InGaZnO4 (amorphous, 6.9 surface OH per nm²), N atom (in C4H13HfN2O; bonded to 2 C and Hf) of the adsorbed product of the step O-Hf(NMe2)3* + H2O → O-Hf(NMe2)2(OH)* + HNMe2 (earlier: Hf(NMe2)4 binds at O-H and loses NMe2 as HNMe2), adsorption density 0.86 nm⁻²; PBEsol ΔSCF on r2SCAN+rVV10 geometries (remark: its lab check passed, but had no case like this; one small patch, and a learned potential made the glass; the surface is metastable, as it has a lower form; the product may have lower forms); N 1s BE (vs. E_vac of the adsorbate-free surface, one-point calibration to experiment) 402.68 eV
aqueous H2O2 oxidation of the Si-H bond of SiH2(NH2)-H, a model cluster for H-rich nitride or polysilazane, 3 extra explicit H2O, [etchant] = 1 M, multistep oxidation pathway; LC-ωPBE-D3(BJ)/SMD//B3LYP-D4 (remark: this method missed its lab check; the change with temperature is unreliable; probably overstates the barrier, as another protonated group would leave first); log10 of the pseudo-first-order Eyring rate constant per bond in s⁻¹ at 80 °C and 1 mol/L etchant -4.4
the reaction cyclo[C(CHC)CCHCHCH]* → cyclo[C(CH)CCHCHCH]* + C* on Al-terminated Ni2Al3(10-11); r2SCAN+rVV10//rev-vdW-DF2 (remark: the same calculation in rev-vdW-DF2 missed its lab check); forward barrier Ea,fwd, referenced to the adsorbed reactant 1.19 eV
second transition state in the aqueous cleavage of the Si-O bond of Si(OH)3-OB(OH)3⁻ (a cluster model of borosilicate glass) by F⁻ with NH4⁺, 3 further explicit waters, etchant at 1 mol/L, its parts already together, associative path; at this point: H transfer; ωB97M-V/SMD//B3LYP-D4; Wiberg bond index (WBI) for the Si-O bond to the departing group 0.49; partial charge on the central Si from IAO population analysis 1.90 e; IAO charge on the leaving O -0.80 e
MeOH adsorbed on fluorinated MgO(111), with 13.1 bridging F per nm², molecularly adsorbed at 1.09 per nm²; r2SCAN+rVV10 (remark: not checked against measurements); ΔE_ads (negative means binding) -0.22 eV
isolated neutral Ta–Pb atom pair, lowest-energy spin-unrestricted solution found; scalar-relativistic r2SCAN; ⟨S²⟩ at 1 Å 0.75; ⟨S²⟩ at 1.1 Å 0.75; ⟨S²⟩ at 1.2 Å 3.76; ⟨S²⟩ at 1.3 Å 3.77; ⟨S²⟩ at 1.4 Å 3.79; ⟨S²⟩ at 1.5 Å 3.80
SiO2(101) (α-cristobalite, 4.9 single silanols/nm²), reaction O-H* + Ta(OEt)5 → O-Ta(OEt)4* + EtOH (first ligand exchange), simulation cell of area 1.63 nm²; HSE06-D3(BJ)//r2SCAN+rVV10 with a ωB97M-V cluster correction (remark: not checked against measurements); ΔE_ads of the pre-reaction complex (negative when bound) -1.69 eV; reaction energy from separated reactants to separated products -1.05 eV; pre-desorption reaction energy E_rxn (vs. separated reactants) -2.19 eV; desorption energy of the gas-phase product 1.14 eV
RhF6 on Al/Rh-terminated RhAl(110) in the presence of preadsorbed C2H5 (4.0 × 10¹⁴ cm⁻²), A = 1.01 nm²; rev-vdW-DF2 (remark: this method missed its lab check on clean surfaces; the layer rearranges into a higher form than its reference, and a lower one may exist; an adsorbed state may be short-lived; it may split as it lands); binding energy to the surface (negative if bound) -6.78 eV